First-principles data

Compound; Symmetry; Method; Result
AgTi6S12; C2/m; r2SCAN; "electric field gradient (EFG) V_zz at silver nuclei -1.67 ×10²¹ V/m²; EFG asymmetry (Ag) 0.27"
Mo3Te4Se2; P-6m2; r2SCAN+rVV10; "Se 4p electron count per atom (filled states) 4.2; Se 4p-band center vs. VBM (occupied states) -3.68 eV"
C17H23NO4; P1; r2SCAN+rVV10; "elastic constant C45 -0.1 GPa; elastic constant C46 0.5 GPa; elastic constant C56 0.2 GPa"
Na3MgHP2O8; P-1; r2SCAN shifted to the HSE06 gap; "static refractive index n(0) 1.56; high-frequency relative permittivity 2.42; refractive index at 589 nm 1.57; birefringence Δn at long wavelengths 0.041; birefringence value (Δn) at λ = 589 nm 0.042; Abbe number 84"
PdBe12; I4/mmm; r2SCAN; "imaginary part of the dielectric constant due to interband transitions at 3 eV 23; imaginary part of the dielectric constant due to interband transitions at 5 eV 8.7"
Ag6Zn5Sn; P2/m; r2SCAN; "unscreened free-carrier plasma energy ħω_p 7.10 eV; lowest principal unscreened plasma frequency 7.02 eV; lowest plasmon energy 10.31 eV; −ε_1/ε_2 at 633 nm 1.2; total solar absorptance of an opaque surface 21 %; VLT (10 nm film) 23 %"
Fe4Ni15Zn; P4/mmm; r2SCAN; "mean atoms-in-molecules (AIM) charge on Fe 0.52 e; mean atoms-in-molecules (AIM) charge on Ni -0.16 e; mean atoms-in-molecules (AIM) charge on Zn 0.31 e"
Na(NH3)I; P21/m; r2SCAN+rVV10; "mean atoms-in-molecules (AIM) charge on Na 0.86 e; mean atoms-in-molecules (AIM) charge on N -1.19 e; mean atoms-in-molecules (AIM) charge on H 0.38 e; mean atoms-in-molecules (AIM) charge on I -0.82 e"
Ba2ZnSbO6; R-3m; HSE06; "magnitude of the largest O magnetic moment within atomic spheres 0.27 Bohr magnetons; magnitude of the largest Zn magnetic moment within atomic spheres 0.22 Bohr magnetons"
ordered Hg0.5Cd0.5Cl2; C2/m; r2SCAN+rVV10; "density-of-states mass m_d* for holes 4.2 m_e; N_v at 300 K 2.2e+20 cm⁻³; energy separation between the two highest valence bands 0.01 eV"
YRu4B4; I41/acd; r2SCAN; "electric field gradient (EFG) V_zz at boron nuclei 0.42 ×10²¹ V/m²; EFG asymmetry (B) 0.78; B quadrupolar coupling magnitude 0.416 MHz; highest NQR transition frequency for B 0.228 MHz"
MoCr4Ir; F-43m; r2SCAN; V/N 12.5 Å³ per atom
Sc2IrPdGa4; Amm2; r2SCAN; V/N 16.7 Å³ per atom
Cs3Tl3CuBr8; C2/m; r2SCAN+rVV10; "hole effective mass along [010] 1.1 m_e; effective mass of holes at 6° to the c-axis 1.3 m_e; m_h* (6° from a*) 7.7 m_e"
ScNiGa; Pnma; r2SCAN; "CIELAB lightness L* 78; a* 0.00; b* coordinate in CIELAB colour space 2; colour coordinate C* (CIELAB) 2"
TlH2PO3Se; Cm; r2SCAN; "E_hull 12 meV/atom; cohesion energy 3.97 eV/atom; D_calc 4.79 g/cc; spin-orbit-corrected formation energy per atom -1.297 eV/atom"